At the HSE06 level, tetragonal TaIrGe (P-42m, No. 111) (remark: doubtful: it includes the strain energy of another functional's geometry) shows an energy difference ΔE with respect to the F-43m ordered configuration of 261.8 meV per atom. According to RPA@r²SCAN, LiNbCoAl (P4/nmm) has an energy difference ΔE with respect to the F-43m ordered configuration of 244.8 meV per atom. At the HSE06 level, tetragonal YScZnIn (P4/nmm, No. 129) (remark: doubtful: it includes the strain energy of another functional's geometry) shows an energy difference ΔE with respect to the F-43m ordered configuration of -9.704 meV per atom. According to LDA, VMnFeMg (P4/nmm) (remark: doubtful: it includes the strain energy of another functional's geometry) has an energy difference ΔE with respect to the F-43m ordered configuration of -133.8 meV per atom. At the LDA level, tetragonal Sc6AlGaO (P4_2/mmc, No. 131) (remark: doubtful: it includes the strain energy of another functional's geometry) shows an energy difference ΔE with respect to the F-43m ordered configuration of 0.300 meV per atom. At the r2SCAN level, tetragonal HfCoPdIn (P4_2/mmc, No. 131) (remark: doubtful: it includes the strain energy of another functional's geometry) shows an energy difference ΔE with respect to the F-43m ordered configuration of 0.006 meV per atom. At the r²SCAN+SOC level, tetragonal AgSnBi (P4/nmm, No. 129) (remark: doubtful: it includes the strain energy of another functional's geometry) shows an energy difference ΔE with respect to the F-43m ordered configuration of -6.104 meV per atom. According to PBE0-1/3, NaLuRhSb (P-42m) (remark: doubtful: it includes the strain energy of another functional's geometry) has an energy difference ΔE with respect to the F-43m ordered configuration of 170.9 meV per atom. According to rigid-ion Morse (force field), SnSiO4 (Pmma) has an energy difference ΔE with respect to the F-43m ordered configuration of 37.11 meV per atom. At the PET-OMAD-S (machine-learned potential) level, tetragonal ZrAuIn (P4_2/mmc, No. 131) shows an energy difference ΔE with respect to the F-43m ordered configuration of 303.0 meV per atom.